{"compound": "delafossite YCuO2", "space_group": "R-3m, #166", "method": "HSE06", "calculated E_g [eV]": 3.92, "experimental value": "YCuO2 (phase not stated): optical gap = 3.5 eV"}
{"compound": "BaSn2O5", "space_group": "Pbam, #55", "method": "HSE06", "calculated E_g [eV]": 3.23}
{"compound": "Sc2SnSe4", "space_group": "Pnma, #62", "method": "r²SCAN+rVV10", "calculated E_g [eV]": 1.08}
{"compound": "CsAu3SnSi2Te6", "space_group": "P3, #143", "method": "r²SCAN+rVV10", "calculated E_g [eV]": 0.95}
{"compound": "Pb4MnTi3O12", "space_group": "I4mm", "method": "HSE06", "calculated E_g [eV]": 2.21}
{"compound": "PbY4Ni3O14", "space_group": "R-3m", "method": "r²SCAN+U", "calculated E_g [eV]": 0.90}
{"compound": "Li3Ti4PdPt3In3Sn", "space_group": "R3m, #160", "method": "HSE06 with spin-orbit coupling", "calculated E_g [eV]": 0.97}
{"compound": "NaCdSb", "space_group": "Pnma", "method": "HSE06", "calculated E_g [eV]": 0.61}
{"compound": "Ba2TiNb2WO12", "space_group": "P1, #1", "method": "HSE06", "calculated E_g [eV]": 3.89}
{"compound": "3R-TaS2", "method": "optB86b-vdW", "calculated E_g [eV]": 0.00}
{"compound": "BaZrTe3", "space_group": "Pnma, #62", "method": "HSE06", "calculated E_g [eV]": 0.60}
{"compound": "ZnGa2O4", "space_group": "R-3, #148", "method": "HSE06", "calculated E_g [eV]": 4.06}
{"compound": "TmTh2Pt2AgPbSn2", "space_group": "P3m1, #156", "method": "HSEsol", "remark": "4f levels left out", "calculated E_g [eV]": 0.55}
{"compound": "Ag4CuI5", "space_group": "P4/n, #85", "method": "DD-r²SCANH with spin-orbit coupling", "calculated E_g [eV]": 2.68}
{"compound": "CaGa2Si2As2", "space_group": "P-3m1, #164", "method": "HSE06", "calculated E_g [eV]": 0.84}
{"compound": "Pa3Rh3Sb4", "space_group": "R3m, #160", "method": "HSE06", "calculated E_g [eV]": 0.35}
{"compound": "Cs2TlCuTiTe4", "space_group": "P2_12_12_1, #19", "method": "HSE06", "calculated E_g [eV]": 2.19}
{"compound": "LiSi6C6", "space_group": "P3m1, #156", "method": "HSE06", "calculated E_g [eV]": 1.67}
{"compound": "VO2F", "space_group": "P63/m", "method": "DD-RSH-CAM", "calculated E_g [eV]": 6.96}
{"compound": "Rb3MgTiBr9", "space_group": "P6_3, #173", "method": "DD-r²SCANH with spin-orbit coupling", "calculated E_g [eV]": 4.04}
{"compound": "TlErSe2", "space_group": "R-3m, #166", "method": "HSE06", "remark": "4f levels left out", "calculated E_g [eV]": 1.62}
{"compound": "ordered Cs2Te1.5S1.5", "space_group": "P2_1/m, #11", "method": "DD-RSH-CAM with spin-orbit coupling", "calculated E_g [eV]": 2.32}
{"compound": "Cu4AlSi", "space_group": "C2/m, #12", "method": "r2SCAN", "calculated E_g [eV]": 0.00}
{"compound": "In5SnIrSi2O8S", "space_group": "I4, #79", "method": "r²SCANh", "calculated E_g [eV]": 2.19}